Computed values

the aqueous SiF3-OSi(NH2)3 + HF + H3O⁺ reaction (Si–O cleavage, silicon oxynitride cluster model) (associative reaction path, 1 M etchant as a preformed complex, 3 added explicit waters) was studied in LC-ωPBE-D3(BJ)/SMD//B3LYP-D4 (remark: this method missed its lab check), where its largest free energy barrier at 25 °C measured from the reactants or any preceding minimum equals 40.9 kJ mol⁻¹ and its log10 k (Eyring, per bond, k in s⁻¹, 25 °C, 1 M preassociated etchant) equals 5.6.

Within LC-ωPBE-D3(BJ)/SMD//B3LYP-D4, the H2PO4⁻-assisted Si–O hydrolysis step in the aqueous etching of SiO2 (modeled by the Si(OH)2F-OSiH3 cluster) (plus 3 explicit H2O, etchant conc. 1 M, proceeding associatively on a path other than the lowest found) (remark: this method missed its lab check) is found to have a largest free energy barrier at 25 °C measured from the reactants or any preceding minimum of 55.9 kJ mol⁻¹.

the wet-etch reaction in which liquid water breaks the Ge-Ge bond of germanium modeled as a Ge(GeH3)F2-GeH3 cluster (associative mechanism in pure water, 3 extra explicit H2O, alternative to the lowest-energy path found) was studied in LC-ωPBE-D3(BJ)/SMD//B3LYP-D4 (remark: this method missed its lab check; ωB97M-V's barriers for Ge and SiGe are far above those from measured etch rates), where its largest free energy barrier at 25 °C measured from the reactants or any preceding minimum equals 165.5 kJ mol⁻¹.

Within ωB97M-V/C-PCM//B3LYP-D4, the aqueous cleavage of the Si-O bond of Si(CH3)3-OSi(OH)3 (a cluster model of a silylated oxide or low-k film) by water (helped by NH3) (plus 3 explicit H2O, etchant conc. 1 M, proceeding associatively on a path other than the lowest found) (remark: this method missed its lab check) is found to have a largest free energy barrier at 25 °C measured from the reactants or any preceding minimum of 106.4 kJ mol⁻¹.

Si–O bond scission in aqueous Si(OH)2F-OSi(OH)3, a molecular model of SiO2, by H2O with the aid of HF (1 M etchant, 3 more waters treated explicitly, associative channel) was studied in ωB97M-V/SMD//B3LYP-D4 (remark: this method missed its lab check), where its largest free energy barrier at 25 °C measured from the reactants or any preceding minimum equals 78.7 kJ mol⁻¹, its log10 of the Eyring rate constant per bond (s⁻¹) at 25 °C and 1 M etchant equals -1.0 and its per-bond log_10(k_TST/L mol⁻¹ s⁻¹) at 25 °C in the dilute limit equals -1.0.

the aqueous cleavage of the Si-N bond of Si(NHSiH3)2(NH2)-NH2 (a cluster model of silicon nitride) by water (helped by H2PO4⁻) (3 further explicit waters, etchant at 1 mol/L, associative path) was studied in ωB97M-V/SMD//B3LYP-D4 (remark: this method missed its lab check; ωB97M-V's Si-N barriers are far below those from measured etch rates), where its largest free energy barrier at 25 °C measured from the reactants or any preceding minimum equals 50.3 kJ mol⁻¹ and its log10 of the Eyring rate constant per bond (s⁻¹) at 25 °C and 1 M etchant equals 4.0.

Si–N bond cleavage by H3PO4 together with H3O⁺ in the silicon nitride cluster model Si(NHSiH3)2F-NHSiH3 in aqueous solution (microsolvated by 3 additional H2O, c(preassociated etchant) = 1 mol/L, competing associative path, not the lowest path found) was studied in r2SCAN-D4/SMD//B3LYP-D4 (remark: this method missed its lab check; ωB97M-V's Si-N barriers are far below those from measured etch rates), where its largest free energy barrier at 25 °C measured from the reactants or any preceding minimum equals 36.7 kJ mol⁻¹.

the Si(NH2)3-NH2 + NH4⁺/HF2⁻ reaction in water (Si–N cleavage, silicon nitride cluster model) (microsolvated by 3 additional H2O, c(preassociated etchant) = 1 mol/L, competing associative path, not the lowest path found) was studied in ωB97M-V/C-PCM//B3LYP-D4 (remark: this method missed its lab check; ωB97M-V's Si-N barriers are far below those from measured etch rates), where its largest free energy barrier at 25 °C measured from the reactants or any preceding minimum equals 41.7 kJ mol⁻¹.